DFT results

We ran r2SCAN meta-GGA on tin on the magnesium site (Sn_Mg) in Ti3MgC (Pm-3m) (on 1 of 8 sublattice sites) and found that its electronic DOS in a window of about ±0.4 eV centered on the Fermi energy is 0.589 states/eV per atom.